Simulation summary

Within HSE06 hybrid DFT, InCoPdSc (F-43m) is found to have a computed band gap of 0.00 eV.